Simulation summary

We ran DFT-r2SCAN on an O atom (bonded to 4 Zn; 3.55 Å from the defect) at interstitial H (charge -1; as a hydroxyl; nearest metals Zn at 2.4 Å, Zn at 2.4 Å, Zn at 2.4 Å, Ga at 2.6 Å and In at 2.7 Å) in a-InGaZnO (In:Ga:Zn = 5:1:6) (remark: not checked against measurements; a learned potential made the glass; it may ionize in a larger cell; metals trap two of the electrons, and in HSE06 such forms are almost never as stable as charge +1; includes a lasting rearrangement of the glass; without the cell's charged background, about 0.2 eV higher per unit of positive charge; with the core hole its sign may differ) and found that its initial-state chemical shift of the O 1s binding energy from its mean in the defect-free film is -0.13 eV and its defect-induced initial-state shift in the O 1s binding energy of the same atom is -0.22 eV.
We ran DFT-r2SCAN on an O atom (bonded to 1 Ga and 3 Zn; 3.40 Å from the defect) at an O vacancy holding one H (charge -1; as H on metal; the missing O was bonded to 1 Ga and 2 Zn; nearest metals Ga at 1.8 Å, Zn at 1.9 Å, Zn at 2.5 Å, Ga at 2.9 Å and Zn at 3.4 Å) in a-InGaZnO (In:Ga:Zn = 1:3:6) (remark: not checked against measurements; a learned potential made the glass; it may ionize in a larger cell; metals trap two of the electrons, and in HSE06 such forms are almost never as stable as charge +1; without the cell's charged background, about 0.2 eV higher per unit of positive charge; with the core hole its sign may differ) and found that its initial-state chemical shift of the O 1s binding energy from its mean in the defect-free film is 0.52 eV and its defect-induced initial-state shift in the O 1s binding energy of the same atom is 0.07 eV.
When an O atom (bonded to 3 In; 3.03 Å from the defect) at an O vacancy (charge 0; the missing O was bonded to 2 In and 1 Ga; nearest metals In at 1.9 Å, In at 2.1 Å, Ga at 2.2 Å, In at 3.6 Å and In at 3.6 Å) in non-crystalline In-Ga oxide of metal composition In:Ga = 2:1 is calculated with DFT-r2SCAN (remark: not checked against measurements; a learned potential made the glass; it may ionize in a larger cell; with the core hole its sign may differ), the initial-state chemical shift of the O 1s binding energy from its mean in the defect-free film is -0.03 eV and the defect-induced initial-state shift in the O 1s binding energy of the same atom is 0.06 eV.
We ran DFT-r2SCAN on an O atom (bonded to 2 In and 1 Ga; 1.80 Å from the defect) at interstitial H (charge +1; as a hydroxyl; nearest metals Ga at 2.5 Å, In at 2.7 Å, In at 2.9 Å, Zn at 3.1 Å and Ga at 3.1 Å) in a-InGaZnO (In:Ga:Zn = 2:3:1) (remark: not checked against measurements; a learned potential made the glass; without the cell's charged background, about 0.2 eV higher per unit of positive charge; with the core hole its sign may differ) and found that its initial-state chemical shift of the O 1s binding energy from its mean in the defect-free film is 0.29 eV and its defect-induced initial-state shift in the O 1s binding energy of the same atom is 0.43 eV.